Calculated properties

1. LaBiTe [Pnma], Sr substituting for La, 1 in 8: r2SCAN lattice constant a 8.151 Å, lattice constant b 4.457 Å, lattice constant c 11.05 Å, mean distance from the doped site to its 9 nearest neighbours 3.484 Å, change in volume per atom 0.341 %
2. AlGa7P3As5 [Cm], N_P defect (site 3 of 3), 1/6 substitution: r2SCAN lattice constant a 12.94 Å, lattice constant b 3.916 Å, lattice constant c 13.51 Å, mean distance from the doped site to its 4 nearest neighbours 2.049 Å, change in volume per atom -3.415 %
3. Pb5SnTe6 [P2/m]: r2SCAN lattice constant a 7.978 Å, lattice constant b 4.599 Å, lattice constant c 11.28 Å
4. B20 AlPt [P2_13]: r2SCAN lattice constant a 4.878 Å, density 12.71 g/cm³, mean distance to the nearest neighbour 2.604 Å, shortest distance between two atoms 2.604 Å [expt.: a = 4.866 Å (FeSi type), density 12.8 g/cm³ (X-ray)]